Formula & Symmetry & Case & Method & Remark & Result \\
\hline
a free-standing (100) film of 5 cation layers cut from tetragonal (P42/nmc) Hf0.5Zr0.5O2 & - & indexed on a 3.6 × 3.6 × 5.2 Å cell, Hf and Zr in alternate planes, bare & one-shot HSE06 on r2SCAN+rVV10 orbitals and geometries & not checked against measurements; it may have no barrier to the lower form; only metastable & specific surface energy (mean of both faces) 1.55 J/m2; relative energy with the bulk monoclinic (P21/c) phase set to zero 845.3 meV per cation \\
bare Ru(0001) & - & band of the Ru-O stretch of O bonded to Ru (one mode per cell) at the reacting site after the step RuO4 → RuO3* + O*, 1.0 nm² cell & DFT (PBEsol) & not checked against measurements; the product may have lower forms & IR intensity per cell with the field normal to the surface 68 km/mol \\
cerium oxide CeO2 & Fm-3m, no. 225 & fluorite-type structure, in shear on (001) along [100], other stresses relaxed & DFT (r2SCAN) & - & normal strain εn across the shear plane at γ = 21% 1.7 %; normal strain εn across the shear plane at γ = 24.5% 2.4 % \\
4H-SiC & P63mc & S on C's site next to interstitial H, 4H polytype, charge +1, on the C site with 4 Si at 1.89 Å, atom: C with 4 Si at 1.85 to 1.90 Å, 3.1 Å from the defect & PBEsol ΔSCF on r2SCAN geometries & such values missed their lab check & C 1s binding energy shift with respect to the corresponding site in the pristine bulk 0.55 eV; C 1s BE shift referenced to the mean over C sites in the pristine host 0.52 eV \\
α-cristobalite SiO2(101) with 4.9 single silanols per nm² & - & Sb atom (in I2Sb; bonded to 2 I, and to O of the surface) of the adsorbed product of the step O-H* + SbI3 → O-SbI2* + HI, coverage 0.61 per nm² & r2SCAN ΔSCF on r2SCAN+rVV10 geometries & its lab check passed, but had no case like this; its calibration, in a metal, may not carry over; the product may have lower forms; less sure, as electrons probably drifted into a level that the hole pulls down & BE(Sb 3d5/2) relative to E_vac of the surface prior to adsorption (single-line experimental calibration) 536.22 eV \\
α-Ge & - & B substitutional complexed with Li at an interstitial site, at the measured lattice, charge 0 & DFT (r2SCAN) & - & average net Bader charge of 3 germanium atoms at a distance of 2.1 Å from the defect centre 0.03 e; average net Bader charge of 3 germanium atoms at a distance of 3.1 Å from the defect centre -0.15 e; Bader partial charge q on one germanium atom lying 3.3 Å from the defect center 0.13 e; average net Bader charge of 3 germanium atoms at a distance of 3.7 Å from the defect centre -0.06 e; Bader partial charge q on one germanium atom lying 4.1 Å from the defect center 0.00 e; average net Bader charge of 3 germanium atoms at a distance of 4.9 Å from the defect centre -0.01 e \\
interstitial B near the interface of SiO2 on Si(001) (model 2) & - & 0.6 Å into the Si from interface 1, bonded to 2 O + 1 Si at charge +1, bonded to 2 O + 1 Si at charge -1, Fermi level at the VBM of Si, against α-rhombohedral B & HISS & one site in one model; includes a wider rearrangement of the stack; not converged with the cell's size; not checked against measurements & E^f (q = +1) 0.79 eV; E^f (q = 0) 1.24 eV; E^f (q = -1) 2.72 eV \\
oxygen vacancy (V_O) in the vicinity of the SiO2/GaN(1-100) interface & - & 0.7 Å into the amorphous SiO2 from interface 1, at a site bonded to 1 Ga + 1 Si & DFT (r2SCAN) & one site in one model; one charge is only metastable; the same calculation in HSE06 missed its lab check & +2/+1 CTL relative to the GaN VBM -0.25 eV \\
amorphous indium gallium zinc oxide with an atomic ratio of In:Ga:Zn = 2:1:3 & - & Zn atom (bonded to 4 O; 3.32 Å from the defect) at interstitial H (charge +1; as a hydroxyl; nearest metals Zn at 2.3 Å, Ga at 2.5 Å, Ga at 2.6 Å, In at 2.6 Å and In at 2.9 Å) & DFT (r2SCAN) & not checked against measurements; a learned potential made the glass; without the cell's charged background, about 0.2 eV higher per unit of positive charge; with the core hole its sign may differ & initial-state Zn 1s binding energy relative to the average for zinc in the defect-free film -0.17 eV; defect-induced initial-state shift in the Zn 1s binding energy of the same atom 0.00 eV \\
Al(N(CH3)2)3 + CH3 → Al(CH3NCH2)(N(CH3)2)2 + CH4 (gas-phase abstraction) & - & - & ωB97X-D3(BJ) & - & ΔS_rxn at 298 K and 1 bar 13.4 J/(mol K); zero-point energy correction to the reaction enthalpy 3.2 kJ mol⁻¹ \\
amorphous indium gallium zinc oxide with an atomic ratio of In:Ga:Zn = 2:3:1 & - & Ga atom (bonded to 5 O at 1.89 to 1.98 Å), defect-free, quenched sample 8 & DFT (r2SCAN) & such values missed their lab check; a learned potential made the glass & ⁷¹Ga C_Q 21.6 MHz; asymmetry parameter η of the electric field gradient tensor 0.43 \\
amorphous indium-gallium oxide (1:2 In:Ga) & - & In atom (bonded to 6 O; 3.55 Å from the defect) at an O vacancy (charge +2; the missing O was bonded to 2 In and 1 Ga; nearest metals Ga at 2.2 Å, In at 2.5 Å, Ga at 2.5 Å, In at 2.9 Å and In at 3.5 Å) & DFT (r2SCAN) & not checked against measurements; a learned potential made the glass; without the cell's charged background, about 0.2 eV higher per unit of positive charge; with the core hole its sign may differ & initial-state In 1s binding energy relative to the average for indium in the defect-free film -0.02 eV; defect-induced initial-state shift in the In 1s binding energy of the same atom -0.29 eV \\